crystal  space group  system  functional  remark  result
zirconium diphosphide (ZrP2)  Pnma  crystal structure from r2SCAN, cell edges b, a, c in order of increasing length  PBEsol + Boltzmann transport with a constant mean free path  the same calculation in r2SCAN missed its lab check; the mean Hall coefficient's sign depends on the scattering that is assumed; so anisotropic that a polycrystal's value can lie far from the mean  apparent Hall density at T = 295 K based on the magnitude of the average RH 0.739 ×10²² cm⁻³; 295 K Hall mobility per nm of MFP 1.54 cm²/Vs
A15 GaMo3  Pm-3n  r²SCAN geometry  PBEsol + Boltzmann transport with a constant mean free path  the same calculation in r2SCAN missed its lab check  apparent Hall density at T = 295 K based on the magnitude of the average RH 2.94 ×10²² cm⁻³; 295 K Hall mobility per nm of MFP 1.58 cm²/Vs
CrTa2B2  P4/mbm  r²SCAN geometry  r2SCAN+SOC + Boltzmann transport with a constant mean free path  the same calculation in r2SCAN missed its lab check  apparent Hall density at T = 295 K based on the magnitude of the average RH 1.25 ×10²² cm⁻³; 295 K Hall mobility per nm of MFP 1.58 cm²/Vs
C14 Laves phase Ag2K  -  r²SCAN geometry  HSE06 + Boltzmann transport with a constant mean free path  the same calculation in r2SCAN missed its lab check  apparent Hall density at T = 295 K based on the magnitude of the average RH 2.92 ×10²² cm⁻³; 295 K Hall mobility per nm of MFP 1.05 cm²/Vs
GaNiZr  P-62m  r²SCAN geometry  HSE06 + Boltzmann transport with a constant mean free path  the same calculation in r2SCAN missed its lab check; so anisotropic that a polycrystal's value can lie far from the mean; numerically unsure, as it hardly conducts in one direction  apparent Hall density at T = 295 K based on the magnitude of the average RH 0.390 ×10²² cm⁻³
Rh3La7  P63mc  r²SCAN geometry  HSE06 + Boltzmann transport with a constant mean free path  the same calculation in r2SCAN missed its lab check  apparent Hall density at T = 295 K based on the magnitude of the average RH 1.07 ×10²² cm⁻³; 295 K Hall mobility per nm of MFP 1.98 cm²/Vs
cuprous phosphide (Cu3P)  P-3m1  r²SCAN geometry  PBEsol + Boltzmann transport with a constant mean free path  the same calculation in r2SCAN missed its lab check; the lattice has imaginary phonons at 295 K in one or more functionals  apparent Hall density at T = 295 K based on the magnitude of the average RH 3.86 ×10²² cm⁻³; 295 K Hall mobility per nm of MFP 1.23 cm²/Vs
ZnSrSb2  Pnma  crystal structure from r²SCAN, cell edges b, c, a in order of increasing length  HSE06 + Boltzmann transport with a constant mean free path  the same calculation in r2SCAN missed its lab check; without dispersion, so weakly bound layers or chains may lie too far apart; its Fermi surface is small, so slight doping could change this greatly  apparent Hall density at T = 295 K based on the magnitude of the average RH 0.0214 ×10²² cm⁻³; 295 K Hall mobility per nm of MFP 7.15 cm²/Vs
filled β-Mn-type Pt2Mo3N  -  r²SCAN geometry  r2SCAN + Boltzmann transport with a constant mean free path  this method missed its lab check; the bands' parts of the mean Hall coefficient nearly cancel, so unequal scattering could change even its sign  apparent Hall density at T = 295 K based on the magnitude of the average RH 2.30 ×10²² cm⁻³; 295 K Hall mobility per nm of MFP 0.388 cm²/Vs
Y5Pd2In4  Pbam  r2SCAN structure, axes c < a < b  r2SCAN + Boltzmann transport with a constant mean free path  this method missed its lab check; so anisotropic that a polycrystal's value can lie far from the mean  apparent Hall density at T = 295 K based on the magnitude of the average RH 2.38 ×10²² cm⁻³; 295 K Hall mobility per nm of MFP 1.09 cm²/Vs
PtCaSb  Pnma  crystal structure from r2SCAN, cell edges b, a, c in order of increasing length  r2SCAN+SOC + Boltzmann transport with a constant mean free path  the same calculation in r2SCAN missed its lab check; so anisotropic that a polycrystal's value can lie far from the mean  apparent Hall density at T = 295 K based on the magnitude of the average RH 3.15 ×10²² cm⁻³; 295 K Hall mobility per nm of MFP 0.971 cm²/Vs
LaLiGe2  Pnma  crystal structure from r2SCAN, cell edges b, a, c in order of increasing length  r2SCAN + Boltzmann transport with a constant mean free path  this method missed its lab check; the bands' parts of the mean Hall coefficient nearly cancel, so unequal scattering could change even its sign; so anisotropic that a polycrystal's value can lie far from the mean  apparent Hall density at T = 295 K based on the magnitude of the average RH 4.43 ×10²² cm⁻³; 295 K Hall mobility per nm of MFP 0.305 cm²/Vs
Ni2CaSi2  I4/mmm  r²SCAN geometry  PBEsol + Boltzmann transport with a constant mean free path  the same calculation in r2SCAN missed its lab check  apparent Hall density at T = 295 K based on the magnitude of the average RH 14.0 ×10²² cm⁻³; 295 K Hall mobility per nm of MFP 0.475 cm²/Vs
Ni3Y2Si5  Ibam  relaxed using the r2SCAN functional, c the shortest axis and b the longest  LAK + Boltzmann transport with a constant mean free path  the same calculation in r2SCAN missed its lab check  apparent Hall density at T = 295 K based on the magnitude of the average RH 0.700 ×10²² cm⁻³; 295 K Hall mobility per nm of MFP 3.74 cm²/Vs
YPtIn  P-62m  r2SCAN structure  r2SCAN + Boltzmann transport with a constant mean free path  this method missed its lab check; so anisotropic that a polycrystal's value can lie far from the mean  apparent Hall density at T = 295 K based on the magnitude of the average RH 1.27 ×10²² cm⁻³; 295 K Hall mobility per nm of MFP 3.26 cm²/Vs
Mg2BaGe2  I4/mmm  r²SCAN geometry  LAK + Boltzmann transport with a constant mean free path  the same calculation in r2SCAN missed its lab check; the mean Hall coefficient's sign depends on the scattering that is assumed  apparent Hall density at T = 295 K based on the magnitude of the average RH 1.17 ×10²² cm⁻³; 295 K Hall mobility per nm of MFP 0.715 cm²/Vs